Simulation summary

DD-RSH-CAM with spin-orbit coupling run on InSb₃O₆(PO₄)₂ (#12) finished: computed band gap = 7.8 eV
r2SCAN meta-GGA run on BaTiP₂ (#129) finished: density = 4.00 g/cm³, energy above competing phases = 23 meV/atom, cohesive energy = 4.63 eV/atom, states at Fermi level = 0.07 per eV per atom
DFT (PBEsol) run on MgRhAl (#107) finished: computed band gap = 0.0 eV
r2SCAN meta-GGA run on GaAlF6 (R-3) finished: hole self-trapping energy = 1.73 eV, depth of the self-trapped hole's level = 4.11 eV, hole hopping barrier = 0.20 eV
r2SCAN, against HSE06's band edges run on BeAlAsTe (#29), substitutional germanium impurity at the arsenic site finished: Ge's acceptor level above the valence-band top = 0.31 eV, defect's deepest level, from the nearer band edge = 0.31 eV
r2SCAN meta-GGA run on Er₂OS₂ (#62) finished: energy of formation = -2.9 eV per atom
HSE06 hybrid DFT run on WMoTe4 (Pmmn) finished: computed least direct gap = 1.29 eV
HSE06 hybrid DFT run on TaZn₂P₃ (#36) finished: computed least direct gap = 0.90 eV
r2SCAN+D4 run on TiAsTe4 (Cm) finished: shear modulus = 15 GPa, Young's modulus = 39 GPa
r2SCAN meta-GGA run on SrAcS2 (R-3m) finished: shear modulus = 37 GPa, Young's modulus = 92 GPa
r2SCAN+rVV10 run on K5SbH3I (P4mm) finished: net moment = 0.0 μB per atom
r2SCAN meta-GGA run on (101̄4) In₂Ta₄O₁₁ surface (#167) finished: surface energy = 0.8 J/m²